DFT results

cesium rubidium magnesium antimonide CsRbMg$_{2}$Sb$_{2}$ (P4mm, tetragonal) / HSEsol / elastic constant C33: 27.19 GPa / elastic constant C44: 8.56 GPa / Poisson's ratio (Hill average): 0.240 / longitudinal speed of sound in a polycrystal: 3.068 km/s / transverse speed of sound in a polycrystal: 1.794 km/s / elastic Debye temperature: 182.2 K
TiNbAl$_{2}$ intermetallic (P4/mmm, tetragonal), 1:1 superlattice / BLYP / elastic constant C33: 172.6 GPa / elastic constant C44: 90.06 GPa / Poisson's ratio (Hill average): 0.293 / longitudinal speed of sound in a polycrystal: 6.360 km/s / transverse speed of sound in a polycrystal: 3.440 km/s / elastic Debye temperature: 444.1 K
Ir$_{2}$PtNi intermetallic (I$\bar{4}$m2, tetragonal) / DFT (PBEsol) / elastic constant C33: 504.5 GPa / elastic constant C44: 186.3 GPa / highest zone-centre vibration of the computed cell: 225.7 cm⁻¹ / Poisson's ratio (Hill average): 0.294 / longitudinal speed of sound in a polycrystal: 5.199 km/s / transverse speed of sound in a polycrystal: 2.806 km/s
yuanjiangite (SnAu) / r2SCAN meta-GGA / elastic constant C33: 152.6 GPa / elastic constant C44: 25.47 GPa / Poisson's ratio (Hill average): 0.378 / longitudinal speed of sound in a polycrystal: 3.188 km/s / transverse speed of sound in a polycrystal: 1.413 km/s / elastic Debye temperature: 166.9 K [expt.: Poisson's ratio = 0.3 (δ, polycrystal, resonance)]
Ni$_{2}$YSiGe (P4/nmm, tetragonal), 1:1 superlattice / DFT (PBEsol) / elastic constant C33: 215.5 GPa / elastic constant C44: 78.39 GPa / highest zone-centre vibration of the computed cell: 377.9 cm⁻¹ / Poisson's ratio (Hill average): 0.310 / longitudinal speed of sound in a polycrystal: 5.801 km/s / transverse speed of sound in a polycrystal: 3.046 km/s
CsBaSb (P63/mmc) / DFT (PBEsol) / elastic constant C33: 39.28 GPa / elastic constant C44: 18.22 GPa / highest zone-centre vibration of the computed cell: 97.19 cm⁻¹ / Poisson's ratio (Hill average): 0.217 / longitudinal speed of sound in a polycrystal: 2.889 km/s / transverse speed of sound in a polycrystal: 1.737 km/s
SrAlBi$_{2}$ intermetallic (P4/mmm, tetragonal) / DFT (PBEsol) / elastic constant C33: 61.78 GPa / elastic constant C44: 25.88 GPa / highest zone-centre vibration of the computed cell: 159.5 cm⁻¹ / Poisson's ratio (Hill average): 0.295 / longitudinal speed of sound in a polycrystal: 3.056 km/s / transverse speed of sound in a polycrystal: 1.648 km/s
NbMo$_{2}$ intermetallic (P$\bar{3}$m1, trigonal) / DFT (PBEsol) / elastic constant C33: 346.4 GPa / elastic constant C44: 124.4 GPa / highest zone-centre vibration of the computed cell: 238.6 cm⁻¹ / Poisson's ratio (Hill average): 0.318 / longitudinal speed of sound in a polycrystal: 6.238 km/s / transverse speed of sound in a polycrystal: 3.223 km/s
NbSeS (R3m, rhombohedral), 4:4 superlattice / r²SCAN+D3(BJ) / elastic constant C33: 51.03 GPa / elastic constant C44: 11.39 GPa / Poisson's ratio (Hill average): 0.262
BaSr$_{2}$Mg intermetallic (P4mm, tetragonal) / r2SCAN meta-GGA / elastic constant C33: 18.42 GPa / elastic constant C44: 11.75 GPa / highest zone-centre vibration of the computed cell: 163.5 cm⁻¹ / Poisson's ratio (Hill average): 0.231 / longitudinal speed of sound in a polycrystal: 2.995 km/s / transverse speed of sound in a polycrystal: 1.771 km/s
Nb5RuSiGe (P-4m2), 2 + 2 superlattice / DFT (PBEsol) / elastic constant C33: 419.5 GPa / elastic constant C44: 93.30 GPa / Poisson's ratio (Hill average): 0.279 / longitudinal speed of sound in a polycrystal: 6.385 km/s / transverse speed of sound in a polycrystal: 3.535 km/s / elastic Debye temperature: 467.7 K
CsZnP (P63/mmc) / DFT (PBEsol) / elastic constant C33: 64.25 GPa / elastic constant C44: 16.66 GPa / highest zone-centre vibration of the computed cell: 314.6 cm⁻¹ / Poisson's ratio (Hill average): 0.223 / longitudinal speed of sound in a polycrystal: 3.979 km/s / transverse speed of sound in a polycrystal: 2.375 km/s
hexagonal NbB$_{2}$ / HSE06 hybrid DFT / elastic constant C33: 481.0 GPa / elastic constant C44: 231.1 GPa / Poisson's ratio (Hill average): 0.211 / longitudinal speed of sound in a polycrystal: 9.335 km/s / transverse speed of sound in a polycrystal: 5.652 km/s / elastic Debye temperature: 890.5 K [expt.: Debye temperature = 701 K]
cobalt nickel iridium silicide CoNiIr$_{4}$Si$_{4}$ (P$\bar{3}$m1, trigonal), 1:1 superlattice / DFT (PBEsol) / elastic constant C33: 427.7 GPa / elastic constant C44: 106.2 GPa / Poisson's ratio (Hill average): 0.313 / longitudinal speed of sound in a polycrystal: 5.470 km/s / transverse speed of sound in a polycrystal: 2.856 km/s / elastic Debye temperature: 402.6 K
ZrNb$_{2}$Cd intermetallic (P4$_{2}$/mmc, tetragonal) / DFT (PBEsol) / elastic constant C33: 236.0 GPa / elastic constant C44: 13.21 GPa / highest zone-centre vibration of the computed cell: 236.3 cm⁻¹ / Poisson's ratio (Hill average): 0.383
Ta$_{2}$NbW$_{3}$ intermetallic (R$\bar{3}$m, rhombohedral) / DFT (PBEsol) / elastic constant C33: 368.9 GPa / elastic constant C44: 83.18 GPa / highest zone-centre vibration of the computed cell: 349.5 cm⁻¹ / Poisson's ratio (Hill average): 0.336 / longitudinal speed of sound in a polycrystal: 4.823 km/s / transverse speed of sound in a polycrystal: 2.397 km/s
HfBi$_{2}$ intermetallic (P4/nmm, tetragonal) / DFT (PBEsol) / elastic constant C33: 155.6 GPa / elastic constant C44: 28.06 GPa / Poisson's ratio (Hill average): 0.316 / longitudinal speed of sound in a polycrystal: 3.176 km/s / transverse speed of sound in a polycrystal: 1.648 km/s / elastic Debye temperature: 184.6 K